Calculated properties

## Ga3AsSb2 (space group Imm2, No. 44), -0.5% axial strain in the [010] direction
DFT (PBE) results
E_strained − E_unstrained: 0.191 meV per atom
uniaxial stress (tension positive): -0.425 GPa

## cerium monoxide (CeO) (space group Fm-3m, No. 225), (111) biaxial strain, ε = -1.5%
SevenNet-0 (machine-learned potential) results
E_strained − E_unstrained: 4.218 meV per atom
average in-plane stress (tensile positive): -2.866 GPa